At the r2SCAN+rVV10 level, CF3C2H4SH adsorbed on amorphous SiO2 with 4.1 OH/nm² (surface cell area 1.45 nm²) (remark: not checked against measurements; one patch of a glass that a learned potential made; the slab has a lower form) shows a molecular adsorption energy (negative if bound) of -0.82 eV. At the r2SCAN+rVV10 level, RuO4 adsorbed on a full inhibitor layer of 2,2,6,6-tetramethyl-3,5-heptanedione (enol) (bound by Hthd + NH2* → C11H19O2* + NH3; 1.7 per nm²), less one molecule per cell, on amorphous Si3N4 with 4.3 NH2 and 4.3 NH per 100 Å² of surface (surface cell area 1.16 nm²) (remark: not checked against measurements; one patch of a glass that a learned potential made; the reference layer relaxed to a lower form; the slab has a lower form) shows a molecular adsorption energy (negative if bound) of -0.78 eV. According to r2SCAN+rVV10, tetrakis(dimethylamido)hafnium adsorbed on a full inhibitor layer of 1,3-dimethylimidazol-2-ylidene (bound by IMe → C5H7N2* + ½ H2; 3.8 per nm²), less one molecule per cell, on clean Ru(0001) (surface cell area 1.57 nm²) (remark: not checked against measurements) has a molecular adsorption energy (negative if bound) of -1.08 eV. According to optB88-vdW//r2SCAN+rVV10, (cyclopentadienyl)tris(dimethylamido)hafnium adsorbed on a full inhibitor layer of trichloro(propyl)silane (bound by Si(nPr)Cl3 → SiC3H7* + 3 Cl*; 1.3 per nm²) on clean W(110) (surface cell area 1.48 nm²) (remark: not checked against measurements; the inhibitors move aside, over an unknown barrier) has a molecular adsorption energy (negative if bound) of -1.14 eV.